First-principles data

WTiO₄ in No. 44 (+2.4% (001) biaxial strain) was studied in PBEsol, where its calculated VBM–CBM gap equals 0.0 eV.
In the lab, unstrained CoFe (phase not stated) shows a band gap of 0 eV (metallic, no gap). CoFe in No. 187 (-1.5% (0001) biaxial strain) was studied in PBE, where its calculated VBM–CBM gap equals 0.0 eV.